Computed values

We ran SCAN+rVV10 on neutral antisite Bi on the Te sublattice (site 2 of 5) in Bi3SbSTe5 in Cm (pure-element reservoirs, 30-atom supercell) (remark: doubtful: it includes the strain energy of another functional's geometry) and found that its formation energy is 1.18 eV. When neutral O in an interstitial position in beryllium hydride in I-42d (pure-element reservoirs, 48-atom supercell) is calculated with SevenNet-l3i5+D3(BJ) (machine-learned potential), the formation energy is -3.98 eV. When neutral antisite Mg on the Ni sublattice in Mg2Rh5NiB2 in P4/mbm (pure-element reservoirs, 40-atom supercell) is calculated with PET-OMat-S (machine-learned potential), the formation energy is -1.13 eV. When a neutral vacant Sb site (site 1 of 2) in Sr8Sb5S in I-4 (pure-element reservoirs, 28-atom supercell) is calculated with r²SCAN, the formation energy is 1.55 eV. When neutral antisite Si on the Te sublattice in a sheet of YSiTe3 (pure-element reservoirs, 40-atom supercell) is calculated with PBEsol, the formation energy is 3.19 eV. We ran PBEsol on neutral antisite Hf on the Sc sublattice in LuScHfO5 in Cmc21 (pure-element reservoirs, 32-atom supercell) and found that its formation energy is 2.31 eV. When neutral C in an interstitial position in Ni4Ag3In3 in P-3m1 (pure-element reservoirs, 30-atom supercell) is calculated with TM (remark: doubtful: it includes the strain energy of another functional's geometry), the formation energy is 0.30 eV. When a neutral vacant O site in Rb3OI in P63/mmc (pure-element reservoirs, 30-atom supercell) is calculated with r²SCAN, the formation energy is 4.38 eV. We ran MACE-MPA-0 (machine-learned potential) on neutral antisite Nb on the Sc sublattice in Sc6NbO12 in R-3 (pure-element reservoirs, 38-atom supercell) and found that its formation energy is -0.85 eV. When a neutral Pd vacancy in BaPd2Al in R-3m (52-atom cell, from the pure elements) is calculated with MS0 (remark: doubtful: it includes the strain energy of another functional's geometry), the formation energy is 1.53 eV. We ran r2SCAN+D3(BJ) on a neutral H self-interstitial in H3CuZnO3Cl in P21/m (pure-element reservoirs, 36-atom supercell) and found that its formation energy is 0.48 eV. When a neutral O interstitial in In2Ga2P3As in Amm2 (32-atom cell, from the pure elements) is calculated with optB86b-vdW (remark: doubtful: it includes the strain energy of another functional's geometry), the formation energy is -1.61 eV. When a neutral vacant N site (site 3 of 3) in Nb5MoC3N3 in P3m1 (pure-element reservoirs, 48-atom supercell) is calculated with HSE06 (remark: doubtful: it includes the strain energy of another functional's geometry), the formation energy is 2.31 eV. We ran HSE06 on a neutral K self-interstitial in KAgC2 in P4/mmm (pure-element reservoirs, 32-atom supercell) (remark: doubtful: it includes the strain energy of another functional's geometry) and found that its formation energy is 0.51 eV. We ran HSE06 on neutral antisite Au on the Pd sublattice (site 2 of 2) in Pd3Au in I4/mmm (32-atom supercell, Au-rich conditions) (remark: doubtful: it includes the strain energy of another functional's geometry) and found that its formation energy is -0.29 eV. When a neutral P interstitial in Ga3PAs2 in Pm (24-atom cell, from the pure elements) is calculated with r²SCAN, the formation energy is 3.59 eV.